First-principles data

crystal, case, theory, remark, energy of adsorption (negative = exothermic) [eV], change in adsorption energy relative to the clean surface (positive = weaker binding) [eV]
N2H4 on N(CH3)2-precovered Mo(110) (2.7 N(CH3)2/nm²), 1.12 nm² cell, rev-vdW-DF2, this method missed its lab check on clean surfaces, -1.36, 0.38